Simulation summary

PO_ads → O_ads + P_ads on RhAl(110), Al/Rh-terminated
functional: harmonic transition-state theory on r²SCAN+rVV10//rev-vdW-DF2
remark: the same calculation in rev-vdW-DF2 missed its lab check on barriers
base-10 logarithm of the forward reaction rate constant in s⁻¹ at 200 °C: 6.3
base-10 logarithm of the forward reaction rate constant in s⁻¹ at 300 °C: 7.5
base-10 logarithm of the forward reaction rate constant in s⁻¹ at 400 °C: 8.3
log10 k_b (s⁻¹ per site, unit coverages) at 300 °C: 6.2

adlayer of RuCp on Ru(0001), lateral cell area: 1.59 nm²
functional: rev-vdW-DF2
electron work function at a surface coverage of 0.6 nm⁻²: 4.71 eV
mean Bader charge per adsorbate at 0.6 per nm²: 0.14 e
electron work function at a surface coverage of 1.3 nm⁻²: 4.37 eV
mean Bader charge per adsorbate at 1.3 per nm²: 0.08 e
electron work function at a surface coverage of 1.9 nm⁻²: 4.06 eV
mean Bader charge per adsorbate at 1.9 per nm²: 0.05 e

a-InGaZnO4 (cooling rate 270 K/ps), Zn atom (neighbours O at 1.85, 1.88, 2.08 and 2.09 Å; nearest metal In at 3.10 Å; 2.75 Å from the defect) at interstitial H (charge +1; as a hydroxyl; nearest metals In at 2.4 Å, In at 2.6 Å, Zn at 2.8 Å, Zn at 2.8 Å and Ga at 2.8 Å)
functional: r²SCAN ΔSCF
remark: not checked against measurements; a learned potential made the glass; without the cell's charged background, about 0.2 eV higher per unit of positive charge
ΔE_B(Zn 2p) with respect to the pristine-film Zn average: -0.06 eV

a-InGaZnO (In:Ga:Zn = 1:1:4), Ga atom (bonded to 4 O; 3.46 Å from the defect) at interstitial H (charge -1; as H on metal; nearest metals Ga at 1.6 Å, In at 2.2 Å, Zn at 2.5 Å, In at 3.4 Å and Ga at 3.5 Å)
functional: DFT-r2SCAN
remark: not checked against measurements; a learned potential made the glass; usually not the lowest form at this charge; includes a lasting rearrangement of the glass; without the cell's charged background, about 0.2 eV higher per unit of positive charge; with the core hole its sign may differ
initial-state Ga 1s binding energy relative to the average for gallium in the defect-free film: -0.06 eV
change in the atom's initial-state Ga 1s binding energy on introducing the defect: 0.03 eV

amorphous Si3N4 with 4.3 NH2 and 4.3 NH per nm², (diethylamino)trimethylsilane adsorbed, 1.16 nm² cell
functional: ωB97M-V//r²SCAN+rVV10
remark: not checked against measurements; one patch of a glass that a learned potential made; the slab has a lower form
E_ads of the molecule (negative = bound): -0.92 eV

SiO2 (amorphous, dried, strained exposed Si, 1.4 free OH/nm²), reaction Hf(NMe2)4 → HfC4H12N2* + C2H6N* + C2H6N* (Hf(NMe2)4 = tetrakis(dimethylamido)hafnium) at a full inhibitor layer of butanethiol (bound by BuSH → C4H9S* + H*; 0.7 per nm²), 1.45 nm² surface unit cell, gas-phase pressure of 10 Pa
functional: transition-state theory on HSE06-D3(BJ)//r²SCAN+rVV10
remark: not checked against measurements; an unconfirmed saddle; one patch of a glass that a learned potential made; the product can fall back, so it assumes a further step that takes 1 s; the slab has a lower form; with estimated vibrations
log10 of net reaction events per site per second at 150 °C, disregarding competing reactions: -2.1
log10 of net reaction events per site per second at 250 °C, disregarding competing reactions: -2.7
log10 of net reaction events per site per second at 350 °C, disregarding competing reactions: -5.5

a-SiO2 on a-InGaZnO4, Zn atom (bonded to 4 O at 1.91 to 2.10 Å; 2.7 Å from the defect's centre; 0.4 Å into the amorphous InGaZnO4 from the interface) at an O vacancy with added 2 H (charge +4; 0.8 Å into the amorphous SiO2 from the interface) in a stack
functional: HSE06 ΔSCF
remark: atoms' shifts narrowly missed their lab check; one small model of the interface; includes a wider rearrangement of the stack; the passivant doesn't stay bonded at the defect
Zn 2p BE shift vs. the same atom without the defect: 1.28 eV

I-covered Al(111) at a coverage of 7.3 I atoms/nm², starting from the clean surface, reaction I(g) → I(surface), A = 0.83 nm² per surface cell
functional: r²SCAN+rVV10
remark: this method missed its lab check; a rebuilt layer, which a real surface needn't reach
average reaction energy from zero to this coverage: -2.44 eV

tetragonal P42/nmc phase of HfO2 with Gd (6.25% of cation sites) and Sc (6.25% of cation sites), charge-balanced by vacancies on 3.12% of the O sublattice, fully relaxed, single Hf28Gd2Sc2O62 SQS
functional: r²SCAN+rVV10
remark: the tetragonal cell is distorted, and is tetragonal only on average
mean Bader net atomic charge on gadolinium: 2.22 e
mean Bader net atomic charge on hafnium: 2.73 e
mean Bader net atomic charge on scandium: 2.13 e
mean Bader net atomic charge on oxygen: -1.37 e

bare monoclinic HfO2(001), ordered monolayer of the carboxylic acid C3H6O2 (R-COOH → RCOO* + H*, R = ethyl, H* on a surface anion)
functional: rev-vdW-DF2
remark: this kind of calculation missed its lab check; at one density or more, includes a rearrangement of the surface
surface coverage giving the lowest energy per molecule, out of 2.53 and 3.79: 2.53 molecules/nm²

Mo(HF)(NH)F5 adsorbed on Mo/N-terminated β-Mo2N(001)
functional: r²SCAN+rVV10//rev-vdW-DF2
remark: the same calculation in rev-vdW-DF2 missed its lab check; a bond is so stretched that an adsorbate may be little more than its pieces; may include the slab's own magnetism; some starts fell apart, so it may be short-lived
formation energy referenced to solid Mo and gas-phase HF, NH3 and H2: -6.35 eV

Si(110), with one H on each top Si atom, recoil ejection of SiH from the surface, kick 50° from the outward normal at a random open azimuth to the group SiH as a whole, which has 3 Si-Si bonds to the surface and whose Si lies 1.22 Å below the highest atom, 1.25 nm² cell at 0 K
functional: DFT-r2SCAN
remark: this method missed its lab check on differences between elements' cohesive energies
unrelaxed removal energy of neutral SiH (all atoms fixed): 7.30 eV

thermal ALD of RuSi on Ru/Si-terminated CsCl-type RuSi(110) from Ru(chd)(CO)3, then SiH2Cl2, doses: 10 Pa for 2 s then 100 Pa for 10 s, with 5 s purges, chd: 1,3-cyclohexadiene
functional: a mean-field microkinetic model on optB88-vdW//rev-vdW-DF2 (worse than guessing on published processes)
remark: this model missed its lab check; growth from the precursor alone may be false; the model has no sink for the precursor's carbon, so any that stays limits growth; some by-products' volatility is assumed; no growth of RuSi, with solid SiC favoured; that may be false, as this functional puts deposition too far uphill; not yet steady
net Ru deposition per ALD cycle at 100 °C: 0.00 atoms/nm²
net Si deposition per ALD cycle at 100 °C: 0.00 atoms/nm²

O1 Zn1, point defect Be_Zn, defect charge q = 0, n_def = 1 × 10^20 cm^-3, T = 300 K, RTA solution
functional: r²SCAN + T-matrix and Boltzmann transport
remark: this method missed its lab check
50% accumulation frequency of the lattice thermal conductivity: 2.0 THz
phonon mean free path at 50% cumulative thermal conductivity: 120 nm

clean (110) facet of W, reaction MoF6 → MoF5* + F* at a full inhibitor layer of pyridine (bound by pyridine → C5H4N* + ½ H2; 4.7 per nm²), less one molecule per cell,, 1.48 nm² surface unit cell, gas-phase pressure of 10 Pa
functional: transition-state theory on r²SCAN+rVV10
remark: not checked against measurements; from a constrained structure, not a true saddle; the inhibitors move aside, over an unknown barrier; the rate leaves out the wait in a deeper state, so may be far too fast; the top may be a constrained point on the way into the layer; with estimated vibrations
log10 of the backward rate constant (s⁻¹) at 400 °C: 1.2
base-10 logarithm of the reactive sticking coefficient, 400 °C: 0.0

aqueous [TeOF5(OH)]²⁻, pentagonal bipyramidal, singlet
functional: ωB97M-V/SMD//B3LYP-D4 with no outer waters
IAO partial charge of Te: 2.90 e
mean IAO partial charge on the F ligands: -0.68 e
oxo oxygen partial charge from intrinsic atomic orbital analysis: -1.08 e
IAO charge on the hydroxide ligand: -0.43 e
maximum hydrogen IAO charge: 0.418 e